Calculated properties

bare Cu(111) surface, reaction RuO4 → RuO4* (between the inhibitors) at a full inhibitor layer of 1-hexyne (bound by BuCCH → C6H9* + ½ H2; 6.1 per nm²), in-plane cell area 1.48 nm², pressure of the gas 10 Pa by transition-state theory on r2SCAN+rVV10 (remark: not checked against measurements; each molecule is taken to wait as the bound ion; from a constrained structure, not a true saddle; the adsorbed precursor is ionized, so this holds only at about one per cell; the inhibitors move aside, over an unknown barrier; the top may be a constrained point on the way into the layer; with estimated vibrations) => log10(A / s⁻¹) for the reaction from the adsorbed state at 250 °C 12.1, log10 of the forward rate constant from the adsorbed state (s⁻¹) at 250 °C 1.5
methylated amorphous SiO2 with 2.8 × 10¹⁴ Si-CH3/cm² and 1.4 × 10¹⁴ OH/cm² (SiOCH model), reaction O-[C3H9Si]* + Ru(EtCp)2 → O-Ru(EtCp)* + [C3H9Si]EtCp (Ru(EtCp)2 = bis(ethylcyclopentadienyl)ruthenium) at a full inhibitor layer of (diethylamino)trimethylsilane (bound by SiMe3(NEt2) + H* → SiC3H9* + C4H11N; 0.7 per nm²), in-plane cell area 1.45 nm², pressure of the gas 10 Pa by transition-state theory on r2SCAN+rVV10 (remark: not checked against measurements; from a constrained structure, not a true saddle; one patch of a glass that a learned potential made; the slab may have a lower form; with estimated vibrations) => log10(A / s⁻¹) for the reaction from the adsorbed state at 250 °C 13.2, log10 of the forward rate constant from the adsorbed state (s⁻¹) at 250 °C -28.3
bare Ru(0001) surface, reaction [C5H6O2]H* + AlMe2(OiPr) → [C5H6O2]AlMe(OiPr)* + CH4 (AlMe2(OiPr) = isopropoxodimethylaluminium) at a full inhibitor layer of acetylacetone (enol) (bound by Hacac → C5H7O2* + ½ H2; 2.5 per nm²), in-plane cell area 1.57 nm², pressure of the gas 10 Pa by transition-state theory on r2SCAN+rVV10 (remark: not checked against measurements; with estimated vibrations) => log10(A / s⁻¹) for the reaction from the adsorbed state at 250 °C 13.1, log10 of the forward rate constant from the adsorbed state (s⁻¹) at 250 °C -1.9
Si(100)-(2×1), with one H on each dimer atom, reaction MoCl5 → MoCl4* + Cl* (opening one of the surface's Si-Si bonds), 1.18 nm² cell, gas at 10 Pa by transition-state theory on r2SCAN+rVV10 (remark: this method missed its lab check on sticking probabilities; a lower path may exist; with estimated vibrations) => log10(A / s⁻¹) for the reaction from the adsorbed state at 250 °C 12.0, log10 of the forward rate constant from the adsorbed state (s⁻¹) at 250 °C 1.0
amorphous Al2O3 with 7.2 OH per 100 Å² of surface, reaction FC6H4NH2 → C6H5FN* + H* (by N-H scission), in-plane cell area 1.11 nm², pressure of the gas 10 Pa by transition-state theory on r2SCAN+rVV10 (remark: this method missed its lab check on sticking probabilities; one patch of a glass that a learned potential made; the slab has a lower form; with estimated vibrations) => log10(A / s⁻¹) for the reaction from the adsorbed state at 250 °C 12.4, log10 of the forward rate constant from the adsorbed state (s⁻¹) at 250 °C 1.6
bare W(110) surface, reaction HfCp(NMe2)3 → Hf(C5H5)(NMe2)2* + NMe2* (HfCp(NMe2)3 = (cyclopentadienyl)tris(dimethylamido)hafnium) at a full inhibitor layer of methanethiol (bound by MeSH → CH3S* + ½ H2; 8.1 per nm²), in-plane cell area 1.48 nm², pressure of the gas 10 Pa by transition-state theory on r2SCAN+rVV10 (remark: not checked against measurements; a surface atom is drawn up, over an unknown barrier; from a constrained structure, not a true saddle; with estimated vibrations) => log10(A / s⁻¹) for the reaction from the adsorbed state at 250 °C 8.2, log10 of the forward rate constant from the adsorbed state (s⁻¹) at 250 °C -46.7
clean TiN(100), reaction [C2H6N]* + Ru(C6H6)(chd) → [C2H6N]Ru(C6H6)* + chd (Ru(C6H6)(chd) = (benzene)(1,3-cyclohexadiene)ruthenium) at a full inhibitor layer of bis(dimethylamino)dimethylsilane (bound by SiMe2(NMe2)2 → SiC4H12N* + C2H6N*; 1.1 per nm²), less one molecule per cell,, in-plane cell area 1.78 nm², pressure of the gas 10 Pa by transition-state theory on r2SCAN+rVV10 (remark: not checked against measurements; from a constrained structure, not a true saddle; its electronic state is in doubt; with estimated vibrations) => log10(A / s⁻¹) for the reaction from the adsorbed state at 250 °C 13.0, log10 of the forward rate constant from the adsorbed state (s⁻¹) at 250 °C -24.3
amorphous MoO3 with 4.1 OH per nm² (a model of molybdenum's native oxide), reaction MoCl5 → MoCl4* + Cl* at a full inhibitor layer of ethanol (bound by EtOH + OH* → C2H5O* + H2O; 3.4 per nm²), less one molecule per cell,, 1.46 nm² cell, gas at 10 Pa by transition-state theory on r2SCAN+rVV10 (remark: not checked against measurements; from a constrained structure, not a true saddle; one patch of a glass that a learned potential made; the top may be a constrained point on the way into the layer; with estimated vibrations) => log10(A / s⁻¹) for the reaction from the adsorbed state at 400 °C 13.2, log10 of the forward rate constant from the adsorbed state (s⁻¹) at 400 °C 5.5
amorphous TiO2 with 4.1 OH per nm², reaction Ru(tmm)(CO)3 → Ru(tmm)(CO)2* + CO (Ru(tmm)(CO)3 = tricarbonyl(trimethylenemethane)ruthenium) at a full inhibitor layer of trimethoxy(propyl)silane (bound by Si(nPr)(OMe)3 + H* → SiC5H13O2* + CH4O; 2.0 per nm²), 1.46 nm² cell, gas at 10 Pa by transition-state theory on r2SCAN+rVV10 (remark: not checked against measurements; one patch of a glass that a learned potential made; with estimated vibrations) => log10(A / s⁻¹) for the reaction from the adsorbed state at 250 °C 12.7, log10 of the forward rate constant from the adsorbed state (s⁻¹) at 250 °C -5.7
amorphous Si3N4 film surface with NH2 and NH site densities of 4.3 and 4.3 nm⁻², respectively, reaction N-H* + HfI4 → N-HfI3* + HI at a full inhibitor layer of acetylacetone (enol) (bound by Hacac + NH2* → C5H7O2* + NH3; 3.4 per nm²), less one molecule per cell,, in-plane cell area 1.16 nm², pressure of the gas 10 Pa by transition-state theory on r2SCAN+rVV10 (remark: not checked against measurements; from a constrained structure, not a true saddle; its edge-sharing tetrahedra may be unusually reactive; one patch of a glass that a learned potential made; the slab has a lower form; with estimated vibrations) => log10(A / s⁻¹) for the reaction from the adsorbed state at 250 °C 11.5, log10 of the forward rate constant from the adsorbed state (s⁻¹) at 250 °C -18.2
bare Co(0001) surface, reaction [C4H9S]* + Hf(NMe2)4 → NMe2* + [C4H9S]Hf(NMe2)3 (Hf(NMe2)4 = tetrakis(dimethylamido)hafnium) at a full inhibitor layer of butanethiol (bound by BuSH → C4H9S* + ½ H2; 6.1 per nm²), in-plane cell area 1.47 nm², pressure of the gas 10 Pa by transition-state theory on r2SCAN+rVV10 (remark: not checked against measurements; a surface atom is drawn up, over an unknown barrier; an inhibitor lifts off the surface, over an unknown barrier; from a constrained structure, not a true saddle; with estimated vibrations) => log10(A / s⁻¹) for the reaction from the adsorbed state at 250 °C 9.9, log10 of the forward rate constant from the adsorbed state (s⁻¹) at 250 °C -33.6
bare Mo(110), reaction Ti(NMe2)4 → Ti(NMe2)3* + NMe2* (Ti(NMe2)4 = tetrakis(dimethylamido)titanium), 1.12 nm² cell, gas at 10 Pa by transition-state theory on r2SCAN+rVV10 (remark: this method missed its lab check on sticking probabilities; with estimated vibrations) => log10(A / s⁻¹) for the reaction from the adsorbed state at 250 °C 13.2, log10 of the forward rate constant from the adsorbed state (s⁻¹) at 250 °C 8.3
amorphous HfO2 with 6.7 OH per nm², reaction MoO2Cl2 → MoO2Cl* + Cl* at a full inhibitor layer of acetylacetone (enol) (bound by Hacac + OH* → C5H7O2* + H2O; 3.3 per nm²), 1.19 nm² cell, gas at 10 Pa by transition-state theory on r2SCAN+rVV10 (remark: not checked against measurements; from a constrained structure, not a true saddle; one patch of a glass that a learned potential made; the top may be a constrained point on the way into the layer; with estimated vibrations) => log10(A / s⁻¹) for the reaction from the adsorbed state at 400 °C 11.7, log10 of the forward rate constant from the adsorbed state (s⁻¹) at 400 °C 6.2
hydroxylated monoclinic ZrO2 (-111) surface with a bridging OH density of 4.5 nm⁻², reaction MoCl5 → MoCl4* + Cl* at a full inhibitor layer of (dimethylamino)trimethylsilane (bound by SiMe3(NMe2) + H* → SiC3H9* + C2H7N; 3.0 per nm²), in-plane cell area 1.33 nm², pressure of the gas 10 Pa by transition-state theory on r2SCAN+rVV10 (remark: not checked against measurements; from a constrained structure, not a true saddle; the top may be a constrained point on the way into the layer; with estimated vibrations) => log10(A / s⁻¹) for the reaction from the adsorbed state at 400 °C 12.0, log10 of the forward rate constant from the adsorbed state (s⁻¹) at 400 °C 4.9